Task: estimate the PBEsol on HSE06 geometries result for the O_i-Hf_Si complex in quartz (SiO2) (P3_221) (charge -1, spin 1/2, about C1 symmetry, nucleus: O with 1 Si at 1.68 Å and 1 Hf at 2.05 Å, part of the defect, 2.05 Å from the atom with the most spin).
Answer: ¹⁷O hyperfine coupling (A_xx + A_yy + A_zz)/3 -13.5 MHz, ¹⁷O axial hyperfine parameter b with A∥ = a + 2b -71.6 MHz, nuclear quadrupole coupling constant of ¹⁷O -4.83 MHz and N↑ − N↓ in the atom's Voronoi cell 0.438 electrons